Computed values

compound	space group	method	E_coh [eV per atom]	DOS(EF) [per eV per atom]
CuNi₄Se₅	R3m, no. 160	r2SCAN+rVV10	4.04	0.303